1. zincblende Ge$_{0.5}$Si$_{0.5}$, Ce dopant on a Ge site, atoms exchanged with reservoirs of the pure elements: HSE06 (remark: a hybrid suits this metal reservoir poorly; not checked against measurements) defect formation energy at mid-gap 1.59 eV, thermodynamically stable charge state at EF = E_VBM + Eg/2 -1 e, formation energy at the VBM for charge state -1 2.14 eV
2. CuAu-ordered GaAlAs2 (P-4m2), Sc on Ga's site, an ordered alloy, with the pure elements as reservoirs: rev-vdW-DF2 with HSE06 band edges (remark: not checked against measurements) defect formation energy at mid-gap -0.55 eV, thermodynamically stable charge state at EF = E_VBM + Eg/2 0.00 e